DFT results

1. Bi3GaAl2Cd3Te3 [Cm]: PBEsol cell volume per atom 32.9 Å3/atom
2. BaLaCuS3 [P21/m]: MACE-MPA-0 (machine-learned potential) cell volume per atom 26.8 Å3/atom
3. Nb3TaC2 [Pmn21]: PET-MAD-S 1.6 (machine-learned potential) cell volume per atom 14.0 Å3/atom
4. Ca2SCl2 [R-3m]: LDA cell volume per atom 23.8 Å3/atom